Computed values

crystal, space group, method, theoretical lowest direct bandgap [eV]
tetragonal beryllium difluoride, P41212, HSE, 10.92